Computed values

ZrSnPtS₆ in Cm, neutral vacancy on the Zr sublattice (V_Zr), relative to the pure elements, supercell of 36 atoms by LDA (remark: doubtful: it includes the strain energy of another functional's geometry) => formation energy 7.88 eV
Mg₂NiAg in P4/mmm, neutral vacancy on the Ni sublattice (V_Ni), relative to the pure elements, supercell of 32 atoms by SevenNet-l3i5 (machine-learned potential) => formation energy 0.56 eV
Cd5Zn3Se2Te6 in R3m, neutral Se interstitial, 48-atom cell, from the pure elements by r²SCAN => formation energy 0.80 eV
CoNiCu2 in P3m1, neutral Cu vacancy (next to 3 Co and 9 Cu), 36-atom cell, from the pure elements by PBEsol => formation energy 1.35 eV
ordered PtSSe₀.₅Te₀.₅ in Cm, neutral Se-on-Te antisite (Se_Te) (site 2 of 2), relative to the pure elements, supercell of 36 atoms by N12 (remark: doubtful: it includes the strain energy of another functional's geometry) => formation energy -0.08 eV
Ba2ScZrO6 in Fm-3m, neutral Zr interstitial, 30-atom cell, from the pure elements by HSE06 (remark: doubtful: it includes the strain energy of another functional's geometry) => formation energy -6.27 eV
InGa₂N₂As in P3m1, neutral vacancy on the Ga sublattice (V_Ga) (next to 4 As), relative to the pure elements, supercell of 48 atoms by MACE-MPA-0+D3(BJ) (machine-learned potential) => formation energy 0.54 eV
Pb₄Sn₃S₇ in Cm, neutral vacancy on the Pb sublattice (V_Pb) (site 3 of 4), relative to the pure elements, supercell of 42 atoms by revTPSS (remark: doubtful: it includes the strain energy of another functional's geometry) => formation energy 1.70 eV
Mg₈LaZn₄ in I4/mmm, neutral Zn-on-La antisite (Zn_La), relative to the pure elements, supercell of 52 atoms by HSE06 (remark: doubtful: it includes the strain energy of another functional's geometry) => formation energy 2.82 eV
Na₁₆Ba₆N in Im3̄m, neutral H at an interstitial site (Hᵢ), relative to the pure elements, supercell of 46 atoms by HSE06 (remark: doubtful: it includes the strain energy of another functional's geometry) => formation energy -0.79 eV
La2Ni4GaSi3 in P-4m2, neutral Ni vacancy (site 3 of 3), 30-atom cell, from the pure elements by PET-OMat-S (machine-learned potential) => formation energy 1.33 eV
lanthanum indate in P2₁/m, neutral vacancy on the O sublattice (V_O) (site 3 of 3), relative to the pure elements, supercell of 30 atoms by PBEsol => formation energy 3.77 eV
Ca₃PtGa₃Sn₂ in P31m, neutral Sn-on-Ga antisite (Sn_Ga), relative to the pure elements, supercell of 27 atoms by r2SCAN+SOC (remark: doubtful: it includes the strain energy of another functional's geometry) => formation energy -0.03 eV
Ru₄Al₃B₂ in P4/mmm, neutral C at an interstitial site (Cᵢ), relative to the pure elements, supercell of 36 atoms by LDA (remark: doubtful: it includes the strain energy of another functional's geometry) => formation energy 2.62 eV
Sr₂Ag₅Ga₃ in P4̄m2, neutral Ga-on-Ag antisite (Ga_Ag) (site 2 of 4), relative to the pure elements, supercell of 30 atoms by r²SCAN => formation energy -0.18 eV
CaMg₅Se₆ in C2/m, neutral vacancy on the Se sublattice (V_Se) (site 1 of 2), relative to the pure elements, supercell of 36 atoms by r²SCAN => formation energy 4.62 eV
PtAlO₄ in I4₁md, neutral vacancy on the Al sublattice (V_Al), relative to the pure elements, supercell of 24 atoms by r2SCAN+SOC (remark: doubtful: it includes the strain energy of another functional's geometry) => formation energy 12.70 eV
Sr₃SbBr₃ in Pm3̄m, neutral vacancy on the Sb sublattice (V_Sb), relative to the pure elements, supercell of 28 atoms by r2SCAN+D3(BJ) (remark: doubtful: it includes the strain energy of another functional's geometry) => formation energy 4.52 eV
ordered Hf₀.₅Zr₀.₅O₂ in I4₁/a, neutral vacancy on the O sublattice (V_O), relative to the pure elements, supercell of 24 atoms by r²SCAN => formation energy 6.46 eV
MgRh₂Si in Fm3̄m, neutral vacancy on the Mg sublattice (V_Mg), relative to the pure elements, supercell of 32 atoms by LDA (remark: doubtful: it includes the strain energy of another functional's geometry) => formation energy 1.21 eV
YScCSe in P6₃mc, neutral native Y interstitial (Yᵢ), relative to the pure elements, supercell of 32 atoms by r2SCAN+SOC (remark: doubtful: it includes the strain energy of another functional's geometry) => formation energy 5.39 eV
CsRbPdS₂ in Imm2, neutral vacancy on the Pd sublattice (V_Pd), relative to the pure elements, supercell of 35 atoms by HSE06 (remark: doubtful: it includes the strain energy of another functional's geometry) => formation energy 3.13 eV
Pt₄Cu₅Ge in P1̄, neutral vacancy on the Pt sublattice (V_Pt) (next to 7 Cu, 2 Ge and 3 Pt), relative to the pure elements, supercell of 30 atoms by r²SCAN => formation energy 1.36 eV
NiC₂N₂S₂ in C2/m, neutral native C interstitial (Cᵢ), relative to the pure elements, supercell of 42 atoms by LDA (remark: doubtful: it includes the strain energy of another functional's geometry) => formation energy 1.78 eV